formula	space group	method	formation energy [eV per atom]
monoclinic Ge2TeS6	No. 3	r2SCAN+rVV10	-0.21
GdSc3O6	Pnma	r²SCAN	-3.78
tetragonal Ni3V5Hf2	No. 123	r²SCAN	-0.17
monoclinic Zn2OS	No. 4	r2SCAN+rVV10	-1.27